{"formula": "gas-phase reaction CuCp(vtms) → CuCp + SiMe3(vinyl)", "case": "vtms: vinyltrimethylsilane", "xc": "ωB97M-V//PBE0-D3(BJ)", "remark": "this method missed its lab check; unsure, as CCSD(T) disagrees", "DH_298 (bond dissociation enthalpy) [kJ/mol]": 173.9, "ΔGr at 298 K and 1 bar [kJ/mol]": 123, "ΔGr at 500 K and 1 bar [kJ/mol]": 86, "ΔGr at 700 K and 1 bar [kJ/mol]": 49}